a mean-field microkinetic model on optB88-vdW//rev-vdW-DF2 (worse than guessing on published processes) predicts that thermal ALD of ScSi on Sc/Si-terminated ScSi(010) (axes c < a < b) from Sc(Me-amd)Cp2, then SiHCl3, then H2 (doses: 10 Pa for 2 s then 100 Pa for 10 s then 100 Pa for 10 s, with 5 s purges, Me-amd: N,N'-dimethylacetamidinate) (remark: this model missed its lab check; the model has no silicide that is richer in Si; the precursor already loosens a ligand as it lands; the model has no sink for the precursor's carbon, so any that stays limits growth; some by-products' volatility is assumed; saturation is unsure, as dense layers rebuild the surface; no growth of ScSi, with solid C favoured; that may be false, as this functional puts deposition too far uphill) has a net growth per cycle (GPC) of Sc at 300 °C of 0.00 atoms/nm².